Computed values

hexagonal gallium nitride, Hᵢ by r2SCAN, against HSE06's band edges -> donor CTL below the CB minimum 0.51 eV, depth of the defect's deepest level from the nearer band edge 0.51 eV, EA − EV 2.68 eV, defect formation energy of interstitial hydrogen in the +1 charge state for EF at the top of the valence band 0.31 eV
Ca2ZrO4 (Pbam), interstitial Cl by r2SCAN, against HSE06's band edges -> donor CTL below the CB minimum 3.89 eV, EA − EV 1.57 eV, depth of the defect's deepest level from the nearer band edge 1.57 eV
Ag₂HgSiTe₄ (I-42m), Niᵢ by r2SCAN, against HSE06's band edges -> donor CTL below the CB minimum 0.34 eV
CdZn3S4 (P-43m), interstitial O by r2SCAN, against HSE06's band edges -> donor CTL below the CB minimum 2.37 eV, EA − EV 2.17 eV, depth of the defect's deepest level from the nearer band edge 0.77 eV
As₃SbTe₆ (P2₁/m), Fᵢ by r2SCAN+rVV10, against HSE06's band edges -> donor CTL below the CB minimum 0.57 eV, EA − EV 0.10 eV, depth of the defect's deepest level from the nearer band edge 0.10 eV
Pb8Zr5Ti3O24 (Pm), Li on Pb's site by r2SCAN, against HSE06's band edges -> donor CTL below the CB minimum 3.37 eV, EA − EV 0.25 eV, depth of the defect's deepest level from the nearer band edge 0.25 eV
pseudowollastonite-type strontium metasilicate, Cuᵢ by r2SCAN, against HSE06's band edges -> donor CTL below the CB minimum 1.54 eV, depth of the defect's deepest level from the nearer band edge 1.54 eV, EA − EV 4.88 eV
In3GaSb4 (P-43m), interstitial Li by a hydrogen-like model (on r2SCAN+rVV10's band mass) (remark: a hydrogen-like estimate) -> donor CTL below the CB minimum 0.00 eV, depth of the defect's deepest level from the nearer band edge 0.00 eV